First-principles data

According to VASP (PBE+U), Ag(100)|NiO|NiO at −0.3% strain has a work function of 3.51 eV, an ordering energy of 44.7 meV and a work of separation of 0.431 J/m².

According to VASP (PBEsol), SnSe:Ag ([Ag] = 10^17 cm⁻³, growth temperature 300 °C, anion share 1) has a log10 of the holes per cm³ of 19.51, an acceptor level of 0.00487 eV and a supersaturation of -0.251 eV.

At the r²SCAN level, Ba1 O5 Pt1 Y2 in P4/mbm shows a density of 7.78 g/cm³, an energy above competing phases of 8 meV/atom and a cohesive energy of 6.31 eV/atom.

According to HSE06 defect energies with mass action, MoSe2:Nb ([Nb] = 10^20.67 cm⁻³, growth temperature 1100 °C, anion share 0.7) (remark: an upper limit) has a log10 of the compensating charge per cm³ of 12.

According to VASP (PBEsol), Al-doped 4H-SiC (10^20.5 cm⁻³) grown at 2200 °C with an anion share of 0.8 has a log10 of the holes per cm³ of 20.50, an acceptor level of 0.160 eV, a log10 of the solubility per cm³ of 20.68 and a supersaturation of -0.176 eV.

According to r²SCAN+rVV10, Ba3 P4 Rb6 S16 in I-4c2 has a volume of 28.5 Å³ per atom.

At the r²SCAN level, Cl4 Lu2 O1 in P42/nnm shows a volume of 23.1 Å³ per atom.

At the the study of doping limits (r²SCAN, against HSE06's band edges) level, Al1 O4 Sb1 in I41md shows a p-type doping limit above the valence-band top of 1.29 eV and a n-type doping limit below the conduction-band bottom of -0.05 eV.